compound & space group & functional & result \\
\hline
sodium bromite & P2$_{1}$/c & r2SCAN meta-GGA & m$_e$* at 4° from a 0.73 m_0; electron effective mass along b 2.4 m_0; electron mass 4° off the ab-plane normal 6.6 m_0 \\
C$_8$H$_{16}$HgMnN$_{12}$S$_8$ & I-4 & r²SCAN+rVV10 & electron effective mass along the c axis 1.6 m_0 \\
K3NaHf2Se6 & C2/m & r²SCAN+rVV10 & m$_n$* at 12° to the bc-plane normal 0.73 m_0; electron effective mass along b 1.1 m_0; electron effective mass at 12° from the c axis 1.3 m_0 \\
Li3CuSe2 & Ibam & r2SCAN meta-GGA & effective electron mass in the a direction 0.35 m_0; electron effective mass along the c axis 0.37 m_0; electron effective mass along b 0.43 m_0 \\
MgCu$_2$Si$_4$O$_{12}$ & P-1 & r2SCAN meta-GGA & effective mass m$_n$* for electrons 12° away from [110] 2.8 m_0; effective mass m$_n$* for electrons 22° away from [1−1−1] 6.0 m_0; effective mass m$_n$* for electrons 23° away from [1−11] 11 m_0 \\
CsSb$_4$F$_{13}$ & I-4 & r2SCAN meta-GGA & effective mass of electrons in the (001) plane 1.6 m_0; electron effective mass along the c axis 4.7 m_0 \\
NpIn$_2$TlO$_8$ & Cmmm & r2SCAN meta-GGA & electron effective mass along b 48 m_0 \\
C$_2$H$_{10}$AlB$_5$N$_2$O$_{10}$ & Pc & r²SCAN+rVV10 & m$_e$* at 17° from a 2.0 m_0; m$_e$* perpendicular to that axis 0.98 m_0 \\
C$_{13}$H$_{13}$N$_3$O & Pc & r²SCAN+rVV10 & electron mass 18° off the ab-plane normal 5.0 m_0; m$_e$* at 18° from a 8.8 m_0 \\
AlMgSm$_3$S$_7$ & P6$_3$ & r2SCAN meta-GGA & effective mass of electrons in the (001) plane 2.9 m_0; electron effective mass along the c axis 0.91 m_0 \\
SrTeO$_4$ & P2/c & r2SCAN meta-GGA & electron effective mass at 6° from the c axis 0.51 m_0; electron effective mass along b 0.59 m_0; m$_n$* at 6° to the bc-plane normal 0.65 m_0 \\
MoAl$_2$F$_9$ & P-3m1 & r²SCAN+U & effective mass of electrons in the (001) plane 4.5 m_0; electron effective mass along the c axis 8.6 m_0 \\